First-principles data

PBEsol on HSE06 geometries run on cubic In2O3, Mg atom occupying an In lattice site, charge 0, spin 1/2, on the In site with 6 O at a mean 2.19 Å, about C2 symmetry, nucleus: In with 6 O at 2.12 to 2.23 Å, 2.23 Å from the atom with the most spin, mean of 2 alike (remark: a lower, rearranged state exists) finished: e²Qq/h of ¹¹⁵In = 127 MHz, site spin magnetisation (Voronoi-cell integration) = -0.003 electrons